Formula & Space group & Theory & Remark & Pugh ratio (K/G) & Speed of longitudinal sound waves [km s⁻¹] & Shear sound velocity [km s⁻¹] & Mean sound speed [km s⁻¹] & Debye temperature (ΘD) [K] & κL,min [W m⁻¹ K⁻¹] \\
\hline
Cu₂MgTiS₄ & I4̄2m, no. 121 & DFT-r2SCAN & - & 3.56 & 5.54 & 2.50 & 2.82 & 312 & 0.81 \\
Ba₂Ca₃Al₅Si₅ & P6̄m2, no. 187 & DFT-r2SCAN & metallic, and in good metals electrons carry most of the heat & 1.34 & 6.04 & 3.69 & 4.08 & 419 & 0.89 \\
Mg₂MnHfO₆ & R3, no. 146 & r2SCAN+U & - & 1.75 & 7.49 & 4.27 & 4.75 & 647 & 1.9 \\
MnFe6Co & R-3m & DFT-r2SCAN & metallic, and in good metals electrons carry most of the heat & 1.83 & 6.08 & 3.42 & 3.80 & 495 & 1.4 \\
Co₂PdGa₃ & P4/mmm, no. 123 & DFT-r2SCAN & metallic, and in good metals electrons carry most of the heat & 2.55 & 5.28 & 2.68 & 3.00 & 384 & 1.1 \\
Ta2PdSe2S4 & C2/m & r2SCAN+rVV10 & - & 1.83 & 3.34 & 1.88 & 2.09 & 228 & 0.53 \\
C₇H₄N₃OTl & P1̄, no. 2 & r2SCAN+rVV10 & - & 2.85 & 2.78 & 1.36 & 1.53 & 201 & 0.60 \\
Ti₂Co₃Ir₃ & Pmmm, no. 47 & DFT-r2SCAN & metallic, and in good metals electrons carry most of the heat & 1.73 & 5.38 & 3.08 & 3.42 & 431 & 1.1 \\
SrNb(PO₄)₂ & C2/m, no. 12 & DFT-r2SCAN & - & 1.77 & 5.72 & 3.24 & 3.60 & 449 & 1.2 \\
Ca₃AlN₃ & Cmce, no. 64 & DFT-r2SCAN & - & 2.65 & 7.17 & 3.59 & 4.03 & 495 & 1.4 \\
V₃Ir₅ & Amm2, no. 38 & DFT-r2SCAN & metallic, and in good metals electrons carry most of the heat & 1.85 & 5.65 & 3.17 & 3.53 & 438 & 1.2 \\
La₂MnRh₃P₄ & P4̄m2, no. 115 & DFT-r2SCAN & metallic, and in good metals electrons carry most of the heat & 2.14 & 5.47 & 2.94 & 3.28 & 378 & 0.94 \\
Sr2La2O5 & Cmce & DFT-r2SCAN & - & 2.32 & 5.29 & 2.76 & 3.09 & 366 & 0.95 \\
MgMn₃Se₄ & Pmn2₁, no. 31 & r2SCAN+rVV10 & - & 3.79 & 4.16 & 1.84 & 2.07 & 211 & 0.51 \\
C13H14MnNO3 & C2 & r2SCAN+rVV10 & - & 2.18 & 3.58 & 1.91 & 2.14 & 305 & 0.95 \\
Mg2Ga2Se2S3 & P-3m1 & r2SCAN+rVV10 & - & 1.73 & 4.45 & 2.54 & 2.83 & 303 & 0.69 \\